Computed values

We ran DFT (r2SCAN) on a neutral C vacancy in Au1 C1 Ti3 in Pm-3m (supercell of 40 atoms) and found that its density of states within about 0.4 eV of the Fermi level is 0.681 states/eV per atom.
When the (11-20) Cu1 Te2 Zn1 surface in P3m1 (slab thickness = 4.1 Å) is calculated with DFT-PBEsol, the density of states within about 0.2 eV of the Fermi level is 0.480 states/eV per atom.
We ran DFT-PBEsol on ScPdCuSn in F-43m (remark: without LO-TO splitting) and found that its highest zone-center phonon frequency is 220 cm-1.
When a neutral Se vacancy in Mo3 S6 Se2 Ti1 in Pmm2 (supercell of 48 atoms) is calculated with rVV10, the density of states within about 0.4 eV of the Fermi level is 0.419 states/eV per atom.
When In substituting for V in alpha-TeVO4 in P21/c (1 in 8) is calculated with DFT (r2SCAN), the net spin moment of the cell is 6 μB and the largest spin moment on one atom is 0.820 μB.
We ran r²SCAN+SOC on the (110) Ga3 Rh1 Sc4 surface in P4/mmm (slab thickness = 4.7 Å) (remark: doubtful: it includes the strain energy of another functional's geometry) and found that its surface energy is 1.35 J/m2.
When the (100) Ga1 Mg1 N1 O1 surface in Pca21 (slab thickness = 8.4 Å) is calculated with r²SCAN+SOC, the ionization energy is 5.19 eV.
We ran DFT (LDA) on Mo2PtC in P-3m1 and found that its density of states within about 0.2 eV of the Fermi level is 0.748 states/eV per atom and its mean Fermi velocity is 4.220 10⁵ m/s.
When Se incorporated on the Cl sublattice in matlockite-type calcium hydride chloride (1 of 16 replaced) is calculated with DFT (r2SCAN), the net spin moment of the cell is 1 μB and the largest spin moment on one atom is 0.573 μB.
When a (001) surface slab of Fe2 Pt2 V1 (t_film ≈ 8 Å, surface ∥ parent {110}_tet, Pd replacing the outermost Pt) is calculated with DFT (r2SCAN) (remark: doubtful), the work function is 4.27 eV.
When Cs2 F4 V1 in I4/mmm is calculated with PBEsol+DMFT (remark: not the ground state), the theoretical band gap is 4.38 eV.
We ran DFT (r2SCAN) on C4 V3 Zr1 in R-3m and found that its formation energy is -0.62 eV/atom.
We ran DFT (r2SCAN) on Li incorporated on the Fe sublattice (site 2 of 2) in 6H-BaFeO3 (1 of 6 replaced) and found that its density of states within about 0.4 eV of the Fermi level is 0.091 states/eV per atom, its spin polarisation near the Fermi level is 23.06 %, its net spin moment of the cell is 17 μB and its largest spin moment on one atom is 3.712 μB.
We ran DFT-PBEsol on a neutral S vacancy (next to 3 Al and 1 Ga) in a sheet of Al1 Ga1 S3 (20-atom simulation cell, with respect to the elemental phases) and found that its formation energy is 2.61 eV.
When a neutral Hf vacancy (site 2 of 2) in ordered Hf0.75Zr0.25Ru in Pmmm (supercell of 32 atoms) is calculated with DFT (r2SCAN), the density of states within about 0.4 eV of the Fermi level is 0.283 states/eV per atom.
We ran DFT (r2SCAN) on neutral O at an interstitial site in ordered Sn0.8Ge0.2Te in C2/m (30-atom simulation cell, with respect to the elemental phases) (remark: doubtful) and found that its formation energy is -1.16 eV.
We ran DFT-PBEsol on Ge8 Nb1 Ti3 in C222 and found that its density of states within about 0.4 eV of the Fermi level is 0.324 states/eV per atom.
When the (100) tetragonal strontium iron molybdenum oxide surface in I4/m (slab thickness = 5.5 Å) is calculated with hybrid DFT (HSE06), the ionization energy is 3.99 eV.
When the (101) surface of Y3Ru2Zn in P4/mmm (12.9 Å film) is calculated with WC, the work function is 2.89 eV.
When Co1 Sn2 Y6 in P31m is calculated with HISS, the density of states within about 0.4 eV of the Fermi level is 0.882 states/eV per atom.
When a 2D sheet of S2 Se6 Sn3 Ta1 in P2/m (2-layer-thick film) is calculated with rVV10 (remark: doubtful), the work function is 5.59 eV.
We ran DFT-PBEsol on the (100) surface of CdAs2 in Pna21 (10.3 Å film) and found that its ionization energy is 4.64 eV.
When Si incorporated on the Ge sublattice in Ca1 Ge1 O8 P2 in C2/c (1 of 4 replaced) is calculated with hybrid DFT (HSE06), the substitution energy is -3.09 eV.
When the (11-20) Co1 Ni1 Si3 Ta1 surface in R3m (slab thickness = 5.8 Å) is calculated with DFT (r2SCAN), the density of states within about 0.2 eV of the Fermi level is 0.377 states/eV per atom.